Computed values

- rock-salt PbSe (space group Fm-3m), O on Se's site: r2SCAN+rVV10 distance from the O atom to its nearest neighbour, Pb (charge 0) 2.31 Å, displacement of the O atom from the lattice site (charge 0) 0.74 Å